{"formula": "hydroxyl-covered (0001) face of alpha-Al₂O₃ with 15.3 bridged OH groups/nm²", "case": "band of the O-H stretch of OH bonded to two Al (the lower in wavenumber of 2 such; 2 modes per cell) at the reacting site before the step O-H* + HfBr4 → O-HfBr3* + HBr, 1.4 nm² cell", "xc": "DFT-PBEsol", "remark": "not checked against measurements; rough, from few k-points", "IR intensity per cell summed over both in-plane directions [km/mol]": 53}
{"formula": "w-ZnS:Cd with Cd at 50% of cation sites", "case": "stress-free, one quasi-random Zn24Cd24S48 cell, single domain", "xc": "DFT-r2SCAN", "remark": "not checked against measurements; uncertain, as one strain is very soft", "d33 [pm/V]": 5.1, "d31 [pm/V]": -2.8, "d15 [pm/V]": -7.8}
{"formula": "amorphous SiO₂ surface bearing 4.1 OH per square nanometre", "case": "etch step (*O)3Si(OH) + FNO(g) → (*O)3SiF + OH(NO)(g) (FNO replacing OH), at a site where one Si atom starts bonded to O at 1.59, O at 1.61, O at 1.64, O at 1.65 Å, 1.45 nm² cell", "xc": "ωB97M-V//r²SCAN+rVV10 with a CCSD(T) cluster correction", "remark": "r2SCAN+rVV10 missed its lab check on barriers; a lower path may exist; one patch of a glass that a learned potential made; one site of one small amorphous model; the saddle may be that of another motion; the surface is metastable, as it has a lower form", "reaction barrier with respect to the adsorbed reactant [eV]": 0.78, "ETS relative to the separated reactants [eV]": 0.32}
{"formula": "amorphous In-Zn mixed oxide with a molar In-to-Zn ratio of 1:3", "case": "O atom (bonded to 1 In and 3 Zn; 2.86 Å from the defect) at an O vacancy holding one H (charge +1; as H on metal; the missing O was bonded to 1 In and 3 Zn; nearest metals Zn at 1.8 Å, In at 2.1 Å, Zn at 2.5 Å, Zn at 2.6 Å and Zn at 2.9 Å)", "xc": "LAK on r²SCAN geometries", "remark": "such values missed their lab check; a learned potential made the glass", "C_Q (e²qQ/h) of ¹⁷O [MHz]": 3.20}